[DFT-r2SCAN] Pd-doped Σ5 (310)[001] symmetric tilt grain boundary of bcc Mo, solute on the Mo site 2.1 Å away from the interface plane, boundary area of 0.78 nm² per solute atom (remark: this method missed its lab check): segregation energy from a substitutional site in bulk Mo (negative if bound) = -0.61 eV
[DFT-r2SCAN] hexagonal pentatitanium trisilicide (P6_3/mcm, no. 193), vacancy-assisted potassium migration, replacing titanium, with a titanium-site vacancy as its partner: magnetic moment of K (in the lowest state) = 0.05 μB, relaxation volume (in the lowest state) = 12.9 Å³, shortest K-Ti distance (in the lowest state) = 2.68 Å, shortest K-Si distance (in the lowest state) = 2.71 Å
[rev-vdW-DF2] hydroxylated α-Al2O3(0001), with 15.3 bridging OH per nm², band of the bend of OH bonded to two Al (mixed with the bend of OH bonded to two Al and Zn; the 4th highest in wavenumber of 4 such; one mode per cell) at the reacting site after the step O-SiMe3* + ZnEt2 → O-ZnEt* + SiMe3Et (earlier: SiMe3(NMe2) binds at O-H and loses NMe2 as HNMe2), 1.4 nm² cell (remark: not checked against measurements; the product may have lower forms; less sure, as it couples to atoms that were held): infrared intensity (per cell, field normal to the surface) = 4.3 km/mol
[r2SCAN-D4//ωB97X-D3(BJ)] ligand-exchange intermediate for TaHCl4(g) + BH3(g) → TaH2Cl3(g) + BH2Cl(g), singlet, with both the reactant and the product bonds (remark: not checked against measurements): enthalpy at 298 K relative to the separated reactants = -85.1 kJ/mol
[PW6B95-D3(BJ)//ωB97X-D3(BJ)] entrance-channel complex of gas-phase protonolysis, Nb(N(CH3)2)5 + N2H4 → Nb(N(CH3)2)4(NH2NH) + HN(CH3)2, S = 0 (remark: not checked against measurements): enthalpy at 298 K relative to the separated reactants = -43.4 kJ/mol
[harmonic transition-state theory on optB88-vdW//rev-vdW-DF2] adsorbed (CH3)2NNH2 → adsorbed CH3N(CH2)NH2 + adsorbed H on Ir(111) bearing 2.5 Me-amd ligands per nm², 1.61 nm² cell, Me-amd: N,N'-dimethylacetamidinate (remark: the same calculation in rev-vdW-DF2 missed its lab check on clean surfaces' barriers; any barrier to entering the layer is left out; may be too fast, as any rise to the separated fragments isn't counted): log10 of the reaction probability per collision from the gas (300 °C, if the layer doesn't block it) = -3.0
[r2SCAN+rVV10//rev-vdW-DF2] the reaction CH3CH(CH3)OH* → CH3CH(CH2)OH* + H* on Ru(0001) precovered with 1.9 (MeCp) per nm², 1.59 nm² cell (remark: the same calculation in rev-vdW-DF2 missed its lab check on clean surfaces' barriers; any barrier to entering the layer is left out): energy of the transition state relative to the gas-phase reactant = -0.21 eV
[ωB97X-D3(BJ)] gaseous Co(CO)(NO)(py), name: carbonyl(nitrosyl)(pyridine)cobalt: Co-C distance (center to ligand) = 1.792 Å, shortest Co-N distance (center to ligand) = 1.715 Å, longest Co-N distance (center to ligand) = 2.055 Å, smallest C-Co-N angle = 112 degrees, largest C-Co-N angle = 121 degrees, N-Co-N angle = 127 degrees
[DFT-r2SCAN] Ga-Zn-O in the amorphous phase (Ga:Zn at. ratio 5:1), Ga atom (bonded to 5 O; 3.99 Å from the defect) at an O vacancy holding two H (charge 0; as two H on metals; the missing O was bonded to 2 Ga and 1 Zn; nearest metals Ga at 1.7 Å, Ga at 1.9 Å, Zn at 2.0 Å, Ga at 3.0 Å and Ga at 3.2 Å) (remark: such values missed their lab check; a learned potential made the glass; the sign means little, as η is near 1): quadrupole coupling C_Q of ⁷¹Ga = -16.1 MHz, field-gradient asymmetry η = 1
[HSE06-D3(BJ)//r2SCAN+rVV10 with a ωB97M-V cluster correction] α-cristobalite SiO2(101) with 4.9 Si-H per nm², etch step (*O)3SiH + HF(g) + H2O(g) → (*O)2SiHF + *OH + H2O(g) (HF breaking the Si-O back bond, with H2O as the proton's relay), 1.63 nm² cell (remark: r2SCAN+rVV10 missed its lab check on barriers): activation barrier (from the adsorbed state) = 0.96 eV, transition-state energy (relative to the separated reactants) = 0.21 eV, reverse barrier (from the adsorbed products) = 0.60 eV
[DFT-r2SCAN] a-In–Ga–Zn–O with cation ratio In:Ga:Zn = 1:2:1, 18 Zn atoms, undefected host, quenched structure no. 7 (remark: such values missed their lab check; a learned potential made the glass): mean size of the quadrupole coupling C_Q of ⁶⁷Zn (over all) = 21.7 MHz, mean size of the quadrupole coupling C_Q of ⁶⁷Zn (over the 15 bonded to 4 O) = 21.7 MHz
[LAK on r2SCAN geometries] In-Zn-O in the amorphous phase (In:Zn at. ratio 1:5), O atom (bonded to 4 Zn; 3.46 Å from the defect) at an O vacancy holding two H (charge +2; as one H on metal and a hydroxyl; the missing O was bonded to 4 Zn; nearest metals Zn at 1.7 Å, Zn at 2.0 Å, Zn at 2.2 Å, Zn at 2.6 Å and In at 3.1 Å) (remark: such values missed their lab check; a learned potential made the glass; includes a lasting rearrangement of the glass): quadrupole coupling C_Q of ¹⁷O = -1.06 MHz
[HISS] H at an O vacancy site in amorphous Sn Zn oxide with Sn and Zn in the atomic ratio 1:2, Fermi level at E_c, μ referenced to ½E[O2] and ½E[H2] (remark: a learned potential made the glass; not checked against measurements; some of its traps are shallow in r2SCAN, and may ionise in a larger cell): standard deviation over sites of the formation energy (charge -1) = 0.64 eV
[rev-vdW-DF2 on r2SCAN+rVV10 geometries] vitreous Y2Si2O7, reaction Si-O + NH3 → Si-NH2 + H-O of one molecule with one Si-O bond, at one 1.61 Å bond chosen for a low-energy saddle point, where the Si under attack has 4 O neighbours and the leaving O has 1 Si and 2 Y, its other bonds lying at 88° and 141° to this one (remark: barely checked against measurements; a learned potential made the glass; other bonds change too; probably about 0.2 eV too low, to judge by coupled cluster on molecules; the search is unsure in glasses with a metal; the highest of 2 saddles; the attacked bond doesn't fully break): transition-state energy (relative to the free gas and the empty glass) = 0.45 eV
[r2SCAN+rVV10 on rescaled PBEsol geometries] cubic copper (Fm-3m, no. 225), atomic boron adsorbed on the (111) surface, non-reconstructed (557) vicinal, terraces 12.4 Å across bounded by close-packed type-A steps (square-faceted risers), B line density 1 per 7.6 Å of step (remark: this method missed its lab check): binding energy to the step (from its best terrace site to its best step site, positive if it gathers at steps) = 1.13 eV, change in the step energy per length (on moving the B from the terrace to the step) = -149 meV/Å, log10 of the ratio of its best step site's occupancy to its best terrace site's (dilute Boltzmann estimate at 25 °C) = 19.1, log10 of the ratio of its best step site's occupancy to its best terrace site's (dilute Boltzmann estimate at 200 °C) = 12.0, log10 of the ratio of its best step site's occupancy to its best terrace site's (dilute Boltzmann estimate at 400 °C) = 8.5
[r2SCAN+rVV10] adsorbate-free Rh (111) facet, Cl atom (bonded to 3 Rh of the surface) of reacted SiHCl3 (split into Cl2Si (on Rh), H (on Rh) and Cl (on Rh)), adsorbate coverage of 1.01 per nm² (remark: other products may be lower): shortest bond length Cl-Rh (to the surface) = 2.40 Å, longest bond length Cl-Rh (to the surface) = 2.44 Å, height above the adsorbate-free surface's top heavy atom = 1.9 Å
[r2SCAN+rVV10] otherwise clean GaAs(001)-β2(2×4) surface, reaction C(CH3)3* → H* + CH2C(CH3)2(g) (β-hydride elimination; the group's β H atom goes to the As atom that bore the alkyl) at the two atoms of one dimer (As-C(CH3)3 and bare As), top-layer dimer, 2.55 nm² cell (remark: other bonds change too; the saddle covers only part of the step; the surface rearranged as it relaxed): zero-point correction to the activation barrier = -0.23 eV
[DFT-r2SCAN] HfO2:(La,Ta) in the polar Pca2₁ phase, on 6.25% and 6.25% of cation sites respectively, (001) film, ε_xx = ε_yy = 0%, single SQS cell (Hf28La2Ta2O64), lowest unconstrained switching pathway found, 32 f.u. switched (remark: not checked against measurements): switching barrier = 41.4 meV per formula unit
[LDA on r2SCAN+rVV10 geometries] Pca2_1 HfO2(001) ferroelectric capacitor with CoAl(110) top and bottom electrodes in short circuit, MFM stack with abrupt interfaces, single-domain FE of 8 cation layers, CsCl-type CoAl strained to the FE lattice, P counted from nonpolar cubic fluorite (remark: not checked against measurements; the electrode is strained by up to 7.3%): out-of-plane electric field in the film (negative if it opposes the polarization) = 6.8 MV/cm
[PBEsol on r2SCAN+rVV10 cells] amorphous Si2N2O (a-Si2N2O) (remark: a learned potential made the glass): calculated gap with tail states = 3.19 eV
[HISS] quartz-type germanium dioxide, N_O, total magnetization (μB): 1 for q = 0, 0 for q = -1 (remark: such barriers missed their lab check, and real ones can be far lower): classical capture barrier from the configuration-coordinate curves (electron capture at charge 0) = 0.36 eV, Marcus capture barrier (electron capture at charge 0) = 0.37 eV, classical capture barrier from the configuration-coordinate curves (hole capture at charge -1) = 2.38 eV, Marcus capture barrier (hole capture at charge -1) = 2.06 eV
[DFT-HSE06] HZO (Pc, no. 7), (La_Zr + H_i) complex, atomically ordered alloy, global-minimum geometry for each charge state q (remark: not checked against measurements): lowest principal value of the elastic dipole (positive if it expands the crystal) (charge -2, Fermi level at the valence band top) = 13.0 eV, middle principal value of the elastic dipole (positive if it expands the crystal) (charge -2, Fermi level at the valence band top) = 18.3 eV, highest principal value of the elastic dipole (positive if it expands the crystal) (charge -2, Fermi level at the valence band top) = 31.9 eV
[RPBE ΔSCF on r2SCAN+rVV10 geometries] adsorbate-free Ti (0001) facet, surface Ti atom (bonded to H and 9 Ti, and to N and C of the adsorbate; 0.1 Å above the adsorbate-free surface's top heavy atom) beside reacted SiMe2(NMe2)2 (split into C4H10NSi (on Ti), 2 × H (on Ti) and C2H6N (on Ti)), adsorbate coverage of 0.84 per nm² (remark: its lab check passed, but had no case like this; other products may be lower): core-level Ti 2p3/2 binding energy (from the Fermi level, calibrated to one measured line) = 453.83 eV, core-level Ti 2p3/2 binding-energy shift (relative to the substrate's own line) = 0.10 eV
[RPBE//r2SCAN+rVV10] otherwise bare GaN(10-10), reaction NH3(g) + CH3* → NH2* + CH4(g) (exchange with a surface group; the molecule's H atom bonds to the surface group's C atom, and the rest of the molecule stays on the surface) at a surface Ga atom, H adsorbed on a neighbouring N atom, 1.32 nm² slab cell (remark: not checked against measurements; a higher saddle may lie on the way; the barrier may be largely the molecule's release from another site; the saddle covers only a later part of the step): activation barrier (from the adsorbed state) = 1.49 eV, transition-state energy (relative to the separated reactants) = 0.49 eV
[HSE06 on r2SCAN geometries] a-In–Ga–Zn–O with cation ratio In:Ga:Zn = 1:4:1, Ga atom (bonded to 4 O at 1.82 to 1.87 Å), undefected host, quenched structure no. 5 (remark: such values missed their lab check; a learned potential made the glass): quadrupole coupling C_Q of ⁷¹Ga = 21.3 MHz
[ωB97X-D3(BJ)] MoO(CH3)2Cl2 + Al(CH3)3 → MoO(CH3)3Cl + Al(CH3)2Cl (gas-phase ligand exchange): reaction entropy at 298 K and 1 bar = -8.2 J/(mol K), zero-point contribution to the reaction enthalpy = 4.2 kJ/mol
[RPBE on rescaled r2SCAN geometries] cubic aluminum (Fm-3m, no. 225), Ti_Al–F_Al pair (with F off-center), separated by 4.34 Å, their lattice sites by 4.88 Å, 1 host atom adjacent to both, 3 Al around F, 108-site supercell (remark: the same calculation in r2SCAN missed its lab check on indium's pairs in Cu and Ag; may include binding to the vacancy beside F; the interaction reaches far, so further shells and periodic images may matter; may not be converged with the k-mesh): binding energy (positive if they attract) = 0.036 eV
[DD-RSH-CAM] Zn4SeS3 (P-43m), interstitial Pt, an ordered alloy (remark: a lower state may be missing; this method missed its lab check): highest stable charge = 2 e, lowest stable charge = 0.00 e
[a mean-field microkinetic model on RPBE//rev-vdW-DF2 (worse than guessing on published processes)] thermal ALD of Ni2Si from cyclopentadienyl nickel nitrosyl followed by SiH3Cl on the Ni-terminated δ-Ni2Si(100) surface (cell axes ordered b < a < c), doses: 10 Pa for 2 s then 100 Pa for 10 s, with 5 s purges (remark: this model missed its lab check; the precursor already loosens a ligand as it lands; the model has no sink for the precursor's carbon, so any that stays limits growth; some by-products' volatility is assumed; saturation is unsure, as dense layers rebuild the surface; no growth of Ni2Si, with solid SiC favoured; that may be false, as this functional puts deposition too far uphill): net Ni growth per cycle (200 °C) = 0.00 atoms/nm², net Si growth per cycle (200 °C) = 0.00 atoms/nm²
[rev-vdW-DF2] the reaction AlI2* + CuCl* → AlClI2* + Cu* on Al/Cu-terminated θ-CuAl2(101) (remark: this method missed its lab check; the saddle is only one stage's, and another may be higher; DFT didn't follow the whole path): activation barrier from the separately adsorbed reactants = 0.03 eV
[rev-vdW-DF2] amorphous InGaZnO4 with 6.9 OH per nm², band of the Si-H stretch of SiH3 bonded to O (the 2nd highest in wavenumber of 3 such; one mode per cell) at the reacting site after the step O-H* + SiH3(NiPr2) → O-SiH3* + HNiPr2, 1.2 nm² cell (remark: not checked against measurements; one small patch, and a learned potential made the glass; the product may have lower forms): infrared intensity (per cell, field normal to the surface) = 27 km/mol
[r2SCAN+rVV10] amorphous HfO2 with 6.7 OH per nm², Cl atom (bonded to Si; accepting an H bond from O; one of 2 alike) of intact adsorbed Si2Cl6, coverage 0.84 per nm² (remark: one small patch, and a learned potential made the glass; at best metastable, as a reacted form is lower): bond length Cl-Si = 2.29 Å, hydrogen-bond length from H to its acceptor (accepted from O) = 2.15 Å, height above the adsorbate-free surface's top heavy atom = 0.3 Å